DFT results

According to transition-state theory on rev-vdW-DF2//r²SCAN+rVV10 (no better than guessing on published processes), the initial uptake of Si3H8 with no inhibitor on bare Si0.5Ge0.5(100), with buckled dimers (p(2×2)) versus amorphous SiO2 with 4.1 OH per nm² (precursor at 10 Pa) (remark: this method missed its lab check on sticking probabilities; first steps on ideal surfaces, not a film's selectivity; one patch of a glass that a learned potential made; the slab has a lower form; this approach missed its lab check on selectivity) has a log10 of the uptake rate on bare SiGe over that on SiO2 (400 °C) of 8.8.